{"formula": "CoMn3B2", "sg": "#42", "xc": "DFT-PBEsol", "density of states within about 0.2 eV of the Fermi level [states/eV per atom]": 1.123, "spin polarisation near the Fermi level [%]": 51.30, "largest spin moment on one atom [μB]": 1.276}